Y4RhGa3 [Pmm2]; r2SCAN meta-GGA; computed bandgap: 0.00 eV